{"formula": "aqueous [MnCl4]²⁻", "case": "tetrahedral, sextet", "xc": "ωB97M-V/SMD//B3LYP-D4 with no outer waters", "Wiberg bond index (WBI) between Mn and Cl": 0.31}